Crystal  Symmetry  System  Theory  Remark  Change in work of separation per La solute atom vs. the undoped crystal, without surface relaxation [eV]  σ_max of the rigid traction–separation curve (estimated at the r²SCAN peak position) [GPa]  Estimated change in peak cohesive stress (σ_max − σ_max,pure)/σ_max,pure at the r2SCAN peak-traction opening [%]
Cu (copper)  Fm-3m  (100) cleavage with La replacing Cu atoms at the fracture plane, La areal density 3.92 nm⁻², i.e. 1 per 4 in-plane primitive cells, uncharged cell, interlayer spacing 1.79 Å at the cut  RPBE on rescaled r²SCAN geometries  not checked against measurements  -1.10  12.6  -30.7